First-principles data

Formula, Symmetry, Case, Method, Remark, Result
orthorhombic Mn3V6Ti2Hf, "Immm, #71", -1.2% equibiaxial strain in (001), HISS, -, N(E) within ~0.4 eV of E_F 0.587 states/eV per atom; strain energy per atom 5.175 meV atom⁻¹; avg. in-plane stress (+ = tension) -5.329 GPa
cubic Sc3LaS4, "Pm-3m, #221", -, r2SCAN-L, -, N(E) within ~0.4 eV of E_F 0.660 states/eV per atom; mixing enthalpy with respect to Fm-3m ScS and Fm-3m LaS 158.3 meV atom⁻¹
AlB2-type YB2, "P6/mmm, #191", -, rMS-RPBEl, -, N(E) within ~0.4 eV of E_F 0.316 states/eV per atom
SrCu2O3, Cmmm, -, GGA-PBEsol, -, N(E) within ~0.4 eV of E_F 0.301 states/eV per atom
cubic InHf3N4, "Pm-3m, #221", -, DFT-LDA, -, N(E) within ~0.4 eV of E_F 0.261 states/eV per atom; highest phonon frequency at q = 0 for the cell used in the calculation 488.3 cm-1; mixing enthalpy with respect to Fm-3m HfN and Fm-3m InN 152.2 meV atom⁻¹
rhombohedral InRu2Cr, "R-3m, #166", -, PBEsol+SOC, not the ground state, N(E) within ~0.4 eV of E_F 1.032 states/eV per atom; largest local spin magnetic moment μ_spin 1.621 μB; highest atom-resolved orbital moment m_L in absolute value 0.012 μB
NiPtAl4, P4/mmm, -, r2SCAN+rVV10, -, N(E) within ~0.4 eV of E_F 0.397 states/eV per atom; mixing enthalpy with respect to Fm-3m PtAl2 and Fm-3m NiAl2 5.771 meV atom⁻¹
tetragonal Rh3IrMo4, "I4/mmm, #139", -, r2SCAN meta-GGA, -, N(E) within ~0.4 eV of E_F 0.580 states/eV per atom; highest phonon frequency at q = 0 for the cell used in the calculation 229.5 cm-1; mixing enthalpy with respect to P4/mmm MoIr and P4/mmm MoRh -4.053 meV atom⁻¹
orthorhombic ordered ZrNbSn0.25Ge0.75, "Amm2, #38", -, rVV10, -, N(E) within ~0.4 eV of E_F 0.561 states/eV per atom
Ta2Te3Se, P-3m1, -, rVV10, -, N(E) within ~0.4 eV of E_F 0.570 states/eV per atom; Voigt–Reuss–Hill shear modulus 22.29 GPa; E_VRH 55.41 GPa; second-order elastic constant C11 101.2 GPa; second-order elastic constant C12 20.21 GPa; second-order elastic constant C13 16.44 GPa
hexagonal Ta3ZnB8, "P6/mmm, #191", -, r2SCAN-L, -, N(E) within ~0.4 eV of E_F 0.243 states/eV per atom
tetragonal Ru7PdSi4, "I-42m, #121", fixed PdPt7Si4 cell, GGA-PBEsol, -, N(E) within ~0.4 eV of E_F 1.191 states/eV per atom
K2AuBr4, P4/mmm, -, r2SCAN+SOC, "doubtful: a missing or small moment may come from starting with too little spin, or none", N(E) within ~0.4 eV of E_F 0.309 states/eV per atom
orthorhombic CoGe4, "Ccce, #68", -, TM, -, N(E) within ~0.4 eV of E_F 0.315 states/eV per atom
trigonal Mo3ZrS5Te3, "P3m1, #156", -, r2SCAN+D3(BJ), -, N(E) within ~0.4 eV of E_F 0.208 states/eV per atom; spin polarization near the Fermi level 24.73 %; largest local spin magnetic moment μ_spin 0.341 μB
Ca4Au4Bi3As, Imm2, -, HSE06 hybrid DFT, -, N(E) within ~0.4 eV of E_F 0.105 states/eV per atom